Computed values

crystal & system & theory & remark & longitudinal bulk acoustic wave velocity along the c axis, open circuit [km s⁻¹] \\
\hline
magnesium- and titanium-codoped wurtzite GaN, with 16.7% and 16.7% of cation sites occupied, respectively & relaxed lattice parameters and positions (zero stress), one Ga$_{32}$Mg$_8$Ti$_8$N$_{48}$ SQS, no configurational averaging & HSE06 & not checked against measurements & 7.69 \\